Computed values

When Sn₅Cu₃Ba₂ in Ibam, #72 is calculated with r2SCAN meta-GGA, the energy of formation is -0.39 eV/atom. When zircon-type ZrSiO₄ is calculated with r2SCAN+rVV10, the energy of formation is -3.48 eV/atom. Measurements on it find a formation enthalpy of -2033.4 kJ/mol (zircon). When olivine-type dicalcium germanate is calculated with r2SCAN+rVV10, the energy of formation is -2.85 eV/atom. We ran r2SCAN meta-GGA on Ga₂MgSc in P4/mmm, #123 and found that its energy of formation is -0.49 eV/atom. When CaNa₆Br₈ in Fm3̄m, #225 is calculated with HSE06 hybrid DFT, the energy of formation is -1.82 eV/atom. We ran r2SCAN meta-GGA on Cu2ZnGeSe2S2 in Pmn21 and found that its energy of formation is -0.50 eV/atom. When rutile-type tantalum(IV) oxide is calculated with r2SCAN meta-GGA, the energy of formation is -2.81 eV/atom. We ran r2SCAN meta-GGA on ZrHf₇O₁₆ in P1, #1 and found that its energy of formation is -3.77 eV/atom.